DFT results

| Crystal | Symmetry | Method | Magnetization M [μB per atom] |
|---|---|---|---|
| VHfTaTe6 | P3m1 | PBE+D3(BJ) | 0.14 |
| Mn₄Ni₃Pd intermetallic | #229 | DFT (r2SCAN) | 0.06 |